First-principles data

With hybrid DFT (HSE06), we obtain for LiNbO3-type ZnTiO3 [R3c, rhombohedral] (uniaxial strain ∥ [1-100]: +1.6%, transverse dimensions constant) a calculated smallest direct gap of 4.600 eV. In the lab, unstrained ZnTiO3 (R-3) shows a band gap of 3.1 eV. With DFT-LDA, we obtain for cubic Cs2NaAlF6 [Fm-3m, cubic] (+1% (001) biaxial strain) a calculated smallest direct gap of 7.233 eV. Calculations on HfSiO4 [I41/amd] (at 15 GPa) with GLLB-SC yield a calculated smallest direct gap of 9.506 eV. With hybrid DFT (HSE06), we obtain for Cd5Hg3S8 [P3m1] (-2% biaxial strain in the (0001) plane) a calculated smallest direct gap of 1.207 eV, an energy relative to the unstrained cell of 6.402 meV/atom and a mean in-plane stress, positive in tension of -2.008 GPa. Calculations on CsAg2RhF6 [R-3] (-0.8% uniaxial strain along [11-20]) with hybrid DFT (HSE06) yield a calculated smallest direct gap of 4.075 eV. Calculations on Al1 Ga3 Sb4 [P-4m2, tetragonal] with N12 yield a calculated smallest direct gap of 0.273 eV. Calculations on Rb2LiYF6 [Fm-3m] with hybrid DFT (HSE06) yield a calculated smallest direct gap of 9.235 eV. Calculations on Ge1 Hf2 O8 Ti1 [C222, orthorhombic] (cell parameters taken from Hf2SnGeO8) with PBEsol+U yield a calculated smallest direct gap of 3.138 eV.